Q: What does HSE06-D3(BJ)//r²SCAN+rVV10 give for the etch step (*Si)2(*SiH)Si(OH) + HF(g) + H2O(g) → (*Si)2(*SiH)SiF + H2O(g) + H2O(g) (HF replacing OH, with H2O as the proton's relay) on one-OH-one-H-per-dimer Si(100)-(2×1) with all OH on the same side of the row (1.18 nm^2 surface supercell) (remark: not checked against measurements)?
A: The E_ads of both molecules together before reaction (negative if bound) is -1.41 eV, the energy of reaction between the separated reactants and the separated products is -0.30 eV, the energy of reaction from the isolated reactants to the adsorbed products, without desorption is -1.03 eV and the energy required to desorb both product molecules into the gas phase is 0.73 eV.

Task: estimate the RPBE//r²SCAN+rVV10 result for the etch step (*NH)(*O)2SiF + HF(g) + NH3(g) → (*NH)(*O)SiF2 + *OH + NH3(g) (HF breaking the Si-O back bond, with NH3 as the proton's relay; NH in place of one of the site's O neighbours) on hydroxylated α-cristobalite SiO2(101) (4.9 OH/nm², single silanols) (supercell cross-section 1.63 nm²) (remark: not checked against measurements; a lower adsorbed state, with the proton already passed, may exist).
Answer: energy of co-adsorption of both molecules prior to reaction (exothermic negative) -0.83 eV

Task: estimate the HSE06-D3(BJ)//r²SCAN+rVV10 with a ωB97M-V cluster correction result for the etch step (*GeH)(*Si)2SiF + HF(g) + H2O(g) → (*Si)2SiF2 + *GeH2 + H2O(g) (HF breaking the Si-Ge dimer bond, with H2O as the proton's relay) on Si0.5Ge0.5(100)-(2×1), with one H on each dimer atom (at the Si that starts bonded to F at 1.62, Si at 2.35, Si at 2.36 and Ge at 2.46 Å, whose 2.46 Å bond breaks, 1.22 nm² cell) (remark: not checked against measurements; one random arrangement of the alloy).
Answer: energy of co-adsorption of both molecules prior to reaction (exothermic negative) -0.76 eV, net energy change from isolated reactants to isolated products -1.52 eV, ΔE_rxn from isolated reactants to adsorbed products (before desorption) -1.71 eV and desorption energy of the gas-phase product 0.19 eV

Q: What does r²SCAN+rVV10 give for the etch step (*N)2SiF2 + HF(g) + iPrOH(g) → (*N)SiF3 + *NH + CH3(CH(CH3)(OH))(g) (HF breaking the Si-N back bond, with iPrOH as the proton's relay; once the site has reacted with 1 HF; the site also has a dative bond to *NH2) on β-Si3N4(0001) with surface group densities of 6.0 nm⁻² for NH2 and 6.0 nm⁻² for NH (supercell cross-section 1.50 nm²) (remark: not checked against measurements; a lower adsorbed state, with the proton already passed, may exist)?
A: The energy of co-adsorption of both molecules prior to reaction (exothermic negative) is -1.60 eV.